LiCdInS2 (lithium cadmium indium sulfide) in R3m, #160, species: Li by r2SCAN meta-GGA → negative of the reaction energy with solid lithium 1.52 eV per Li atom, first-step lithium uptake by weight of starting material 2.3 %